Computed values

At the r2SCAN level, hexagonal Co12P7Ti2 [No. 174] shows a modulus of rigidity of 112 GPa and an E of 290 GPa.

At the r2SCAN level, monoclinic S16Se16TiY15 [No. 5] shows a modulus of rigidity of 31 GPa and an E of 78 GPa.

According to r2SCAN, triclinic MgNa6O24P4Si2Ti3 [No. 1] has a modulus of rigidity of 58 GPa and an E of 145 GPa.

According to r²SCAN+rVV10, Y4PbS2 [Cmcm] has a modulus of rigidity of 27 GPa and an E of 73 GPa.